{"formula": "Zn2InAsSe2", "sg": "Imm2, #44", "xc": "r2SCAN+rVV10", "formation enthalpy [eV per atom]": -0.63}